Computed values

Task: estimate the HSE06 result for SnSi10C [Pm].
Answer: theoretical E<sub>LUMO</sub> − E<sub>HOMO</sub> 0.030 eV

Task: estimate the LDA result for Ge-site In (In<sub>Ge</sub>) in SnGeSi<sub>6</sub> [No. 38] (substituted fraction x = 1/4).
Answer: theoretical E<sub>LUMO</sub> − E<sub>HOMO</sub> 0.000 eV

Task: estimate the PBEsol result for LiSn<sub>2</sub>BiSe<sub>4</sub> [No. 10].
Answer: theoretical E<sub>LUMO</sub> − E<sub>HOMO</sub> 0.000 eV

Task: estimate the B3PW91 result for a neutral Fe antisite on the Pd site (Fe<sub>Pd</sub>) in PdFeCl<sub>4</sub> [No. 82] (24-atom simulation cell).
Answer: theoretical E<sub>LUMO</sub> − E<sub>HOMO</sub> 1.726 eV, total spin moment per cell 20 μB and largest on-site spin moment 3.635 μB